First-principles data

Task: estimate the r2SCAN+rVV10 result for CF₂ on bare Ge(111)-(2×2) featuring adatoms and rest atoms (0.60 intact molecules per nm²) (remark: at best metastable, as a reacted form is lower in r2SCAN+rVV10; a bond of the surface opens).
Answer: energy cost of deforming the surface to its adsorbed geometry 1.16 eV, energy cost of distorting the adsorbate from its free geometry to its adsorbed geometry 0.23 eV, interaction energy of the deformed adsorbate and surface -3.35 eV, nonlocal correlation contribution to the adsorption energy (dispersion) -0.13 eV, change in zero-point energy upon adsorption 0.07 eV and highest harmonic wavenumber of the adsorbate 1003 1/cm

Task: estimate the r2SCAN+rVV10 result for C₂H₆ adsorbed on amorphous HfO₂ (F: 6.7 nm⁻²) (0.84 intact molecules per nm²) (remark: one small patch, and a learned potential made the glass; the surface is metastable, as it has a lower form).
Answer: energy cost of deforming the surface to its adsorbed geometry 0.03 eV, energy cost of distorting the adsorbate from its free geometry to its adsorbed geometry 0.02 eV, interaction energy of the deformed adsorbate and surface -0.53 eV and nonlocal correlation contribution to the adsorption energy (dispersion) -0.25 eV

Q: What does r2SCAN+rVV10 give for acetylacetone (enol) adsorbed on bare monoclinic ZrO2(001) (0.93 intact molecules per nm²) (remark: the surface is metastable, as it has a lower form; at best metastable, as a reacted form is lower in r2SCAN+rVV10; a bond of the surface opens)?
A: The energy cost of deforming the surface to its adsorbed geometry is 3.10 eV, the energy cost of distorting the adsorbate from its free geometry to its adsorbed geometry is 4.31 eV, the interaction energy of the deformed adsorbate and surface is -10.27 eV and the nonlocal correlation contribution to the adsorption energy (dispersion) is -0.55 eV.

Task: estimate the r2SCAN+rVV10 result for O₂ adsorbed on low-cristobalite SiO₂(101) with a surface Cl density of 4.9 nm⁻² (0.61 intact molecules per nm²).
Answer: energy cost of deforming the surface to its adsorbed geometry 0.00 eV, energy cost of distorting the adsorbate from its free geometry to its adsorbed geometry 0.00 eV, interaction energy of the deformed adsorbate and surface -0.14 eV, nonlocal correlation contribution to the adsorption energy (dispersion) -0.11 eV, change in zero-point energy upon adsorption 0.02 eV and highest harmonic wavenumber of the adsorbate 1624 1/cm

Task: estimate the r2SCAN+rVV10 result for ZnEt2 adsorbed on GaN(10-10), with one F on each top Ga and one H on each top N (1.01 intact molecules per nm²).
Answer: energy cost of deforming the surface to its adsorbed geometry 0.03 eV, energy cost of distorting the adsorbate from its free geometry to its adsorbed geometry 0.06 eV, interaction energy of the deformed adsorbate and surface -0.97 eV and nonlocal correlation contribution to the adsorption energy (dispersion) -0.44 eV

Task: estimate the r2SCAN+rVV10 result for AlEt3 adsorbed on hydroxylated bixbyite In2O3(111), with 3.4 bridging OH per nm² (coverage 0.56 per nm², intact) (remark: at best metastable, as a reacted form is lower in r2SCAN+rVV10).
Answer: energy cost of deforming the surface to its adsorbed geometry 0.29 eV, energy cost of distorting the adsorbate from its free geometry to its adsorbed geometry 0.74 eV, interaction energy of the deformed adsorbate and surface -3.32 eV and nonlocal correlation contribution to the adsorption energy (dispersion) -0.62 eV

Q: What does r2SCAN+rVV10 give for HNMe2 adsorbed on bare diamond(100), with symmetric dimers (2×1) (0.99 intact molecules per nm²) (remark: electrons probably enter the slab's conduction band, so it's sensitive to the cell and method)?
A: The energy cost of deforming the surface to its adsorbed geometry is 0.93 eV, the energy cost of distorting the adsorbate from its free geometry to its adsorbed geometry is 0.16 eV, the interaction energy of the deformed adsorbate and surface is -2.17 eV and the nonlocal correlation contribution to the adsorption energy (dispersion) is -0.40 eV.